tetragonal HgLaPO (P4/nmm, tetragonal) by LDA (remark: doubtful: the gap is so narrow that the bands may be inverted) → hole effective mass mh* harmonically averaged over directions 0.289 m0
orthorhombic ordered TlI0.5Cl0.5 (Amm2, orthorhombic) by rVV10 → hole effective mass mh* harmonically averaged over directions 0.357 m0, Hill shear modulus 6.22 GPa, Hill Young's modulus EH 16.78 GPa, isotropic Poisson ratio (VRH) 0.348
tetragonal NbCuAg2Te4 (P-42m, tetragonal) by PBEsol → hole effective mass mh* harmonically averaged over directions 0.491 m0, Hill shear modulus 14.85 GPa, Hill Young's modulus EH 37.61 GPa, elastic constant C11 52.43 GPa, elastic constant C12 12.31 GPa
K2RuO2Cl4 (I4/mmm) by PBEsol (remark: doubtful) → hole effective mass mh* harmonically averaged over directions 2.568 m0
monoclinic ordered Ca2PI0.5Br0.5 (P2/m, monoclinic) by r²SCAN → hole effective mass mh* harmonically averaged over directions 0.862 m0
monoclinic Al2BNP2 (Cm, monoclinic) by r²SCAN → hole effective mass mh* harmonically averaged over directions 0.393 m0
rhombohedral GaIn3Sc3N7 (R3m, rhombohedral) by MS-B86bl → hole effective mass mh* harmonically averaged over directions 0.462 m0
Ba2SnS4 (P21/m) by r²SCAN → hole effective mass mh* harmonically averaged over directions 0.657 m0, highest zone-center phonon frequency of the computed cell 373.4 cm^-1
orthorhombic Sn3Rh3Zr3Li2Na (Imm2, orthorhombic) by PBEsol (remark: doubtful) → hole effective mass mh* harmonically averaged over directions 0.969 m0
triclinic VCsOBr3Cl (P1, triclinic) by r²SCAN (remark: doubtful) → hole effective mass mh* harmonically averaged over directions 2.821 m0
rhombohedral ordered MgS0.8Se0.2 (R3m, rhombohedral) by PBEsol+D3 → hole effective mass mh* harmonically averaged over directions 0.696 m0
monoclinic Ga5InSe5S (Cm, monoclinic) by LDA → hole effective mass mh* harmonically averaged over directions 0.224 m0
triclinic Pb3Sn5O12 (P1, triclinic) by r2SCAN+rVV10 (remark: doubtful) → hole effective mass mh* harmonically averaged over directions 1.418 m0
trigonal PtCsRbC2 (P3m1, trigonal) by r²SCAN (remark: doubtful) → hole effective mass mh* harmonically averaged over directions 0.361 m0
orthorhombic ordered Cd0.5Zn0.5S0.75Se0.25 (Pmm2, orthorhombic) by WC → hole effective mass mh* harmonically averaged over directions 0.277 m0
monoclinic ordered AgGaTe1.5S0.5 (C2, monoclinic) by PBEsol → hole effective mass mh* harmonically averaged over directions 0.127 m0, Hill shear modulus 18.46 GPa, Hill Young's modulus EH 49.56 GPa, highest zone-center phonon frequency of the computed cell 307.2 cm^-1, mixing enthalpy with respect to I-42d AgGaS2 and I-42d AgGaTe2 19.36 meV per atom, isotropic Poisson ratio (VRH) 0.343